* hexagonal CaAu2Sn (P6_3/mmc): r2SCAN heat of formation -0.62 eV atom⁻¹
* orthorhombic Rb2KAlAs2 (Ibam): r²SCAN+rVV10 bulk modulus 20 GPa
* orthorhombic FeAl4O7 (Cmcm): r²SCAN+U energy above hull (E_hull) 81 meV per atom, density ρ 3.34 g cm⁻³
* NaCuUTe3 (Cmcm): r²SCAN+rVV10 energy above hull (E_hull) 0.0 meV per atom, cohesive energy per atom 3.97 eV atom⁻¹, density ρ 6.74 g cm⁻³, ΔHf (incl. SOC) -0.840 eV atom⁻¹
* YPt8Sb2 (C2/m): r2SCAN orbital-resolved DOS at EF for Y 4d (eV⁻¹ per Y atom) 0.19, orbital-resolved DOS at EF for Pt 5d (eV⁻¹ per Pt atom) 0.47, orbital-resolved DOS at EF for Sb 5s (eV⁻¹ per Sb atom) 0.063, orbital-resolved DOS at EF for Sb 5p (eV⁻¹ per Sb atom) 0.28
* α-K2TaF7: r²SCAN shifted to the HSE06 gap optical absorption edge at 1 μm⁻¹ (direct transitions only) 7.96 eV, calculated absorption edge offset above Eg 0.00 eV, optical absorption edge at 10 μm⁻¹ (direct transitions only) 8.52 eV, direct absorption coefficient at 589 nm 0.00 per μm, η_max of an ideal 0.5 μm thick solar cell (direct transitions only) 0.0 %
* monoclinic Y2HfO5 (C2/c): HSE06 calculated energy band gap 6.25 eV
* trigonal Co2Pd (P-3m1): r2SCAN 11 component of the elastic stiffness tensor in Voigt notation 348 GPa, 12 component of the elastic stiffness tensor in Voigt notation 142 GPa, 13 component of the elastic stiffness tensor in Voigt notation 123 GPa, 33 component of the elastic stiffness tensor in Voigt notation 371 GPa, 44 component of the elastic stiffness tensor in Voigt notation 71.8 GPa, 14 component of the elastic stiffness tensor in Voigt notation -32.2 GPa